Calculated properties

hexagonal LaCl3 by r2SCAN+rVV10 → lowest Γ-point optical vibrational wavenumber 84 cm-1, max. Gamma-point phonon frequency (incl. LO/TO splitting) 258 cm-1, average polar-mode frequency ⟨ω⟩ 160 cm-1
Sc2CBr2 (space group R-3m) by r2SCAN+rVV10 → lowest Γ-point optical vibrational wavenumber 84 cm-1, max. Gamma-point phonon frequency (incl. LO/TO splitting) 610 cm-1, average polar-mode frequency ⟨ω⟩ 193 cm-1
Hg2P2Se6 (space group P-1) by r2SCAN+rVV10 → lowest Γ-point optical vibrational wavenumber 18 cm-1, max. Gamma-point phonon frequency (incl. LO/TO splitting) 469 cm-1
PbSn2Br6 (space group C2/m) by r2SCAN+rVV10 → lowest Γ-point optical vibrational wavenumber -14 cm-1, max. Gamma-point phonon frequency (incl. LO/TO splitting) 180 cm-1